Calculated properties

r²SCAN predicts that SrCa$_{2}$LaRu (space group P4/mmm) has a volume scaling exponent of the magnetic moment of 4.39 and a bulk modulus (K) of 27.9 GPa.

r2SCAN+rVV10 shifted to the HSE06 gap gives Tl4CePm3S8 (space group R-3m) (remark: 4f levels left out) a calculated absorption onset energy minus bandgap of 1.83 eV, a photon energy at which the direct absorption coefficient reaches 10 μm⁻¹ of 4.70 eV, an α$_{dir}$(589 nm) of 0.00 per μm and a limiting efficiency of a 0.5-micrometre-thick solar cell based on the direct absorption spectrum of 5.5 %.

r²SCAN predicts that La2WCrC3 (space group Cm, monoclinic) has a 2p orbital population per C atom (occupied states) of 3.2 and an occupied C 2p band center relative to the Fermi level of -3.27 eV.

r2SCAN+U gives AcNbVO6 (space group C2) a volume per atom of 14.0 Å³/atom.

r2SCAN+U shifted to the HSE06 gap predicts that Ga2UCl6 (space group P21/c) has a refractive index extrapolated to infinite wavelength of 1.85, an electronic contribution to the dielectric constant of 3.44, a real part of the complex refractive index at 589 nm of 1.90, a Δn(λ → ∞) of 0.035, a birefringence at 589 nm of 0.039 and an Abbe's number of 24.

r2SCAN+U gives CuRhO3 (space group Cmmm) an imaginary part of the dielectric constant due to interband transitions at 0.5 eV of 8.7, an imaginary part of the dielectric constant due to interband transitions at 0.75 eV of 16, an imaginary part of the dielectric constant due to interband transitions at 1 eV of 11, an imaginary part of the dielectric constant due to interband transitions at 1.25 eV of 13, an imaginary part of the dielectric constant due to interband transitions at 1.5 eV of 11 and an imaginary part of the dielectric constant due to interband transitions at 2 eV of 6.4.

r2SCAN+U predicts that K$_{2}$LiNiCl$_{6}$ (space group R-3m) has a volume per atom of 23.4 Å³/atom.

r²SCAN gives La$_{2}$Ta$_{2}$O$_{7}$F$_{2}$ (space group C2/m) a Bader partial charge averaged over La sites of 2.28 e, a Bader partial charge averaged over Ta sites of 3.03 e, a Bader partial charge averaged over O sites of -1.29 e and a Bader partial charge averaged over F sites of -0.81 e.